Crystal  Symmetry  System  Theory  Result
Au3Se2  P-421m  -  GGA-PBE  density of states within about 0.2 eV of the Fermi level 0.755 states/eV per atom
HfSeTe  -  sheet  rVV10  ionization energy 4.8 eV
orthorhombic TiPbBa2O6  Pmm2, no. 25  -3.6% uniaxial strain parallel to [100]  GGA-PBEsol  electron effective mass 0.29 electron masses
trigonal Al5InN6  P3m1, no. 156  under 20 GPa  GGA-PBEsol  volume 10 Å³ per atom
trigonal ordered Sn0.5Si0.5C  P3m1, no. 156  -  SevenNet-l3i5 (machine-learned potential)  volume 13 Å³ per atom
cubic ordered Ga0.5In0.5As  F-43m, no. 216  -  MACE-MPA-0 (machine-learned potential)  volume 27 Å³ per atom
InGa4AlN6  Cm  -  r2SCAN meta-GGA  volume 12 Å³ per atom
trigonal Mo2WZr3N6  P3m1, no. 156  under 10 GPa  GGA-PBE  density of states within about 0.4 eV of the Fermi level 0.432 states/eV per atom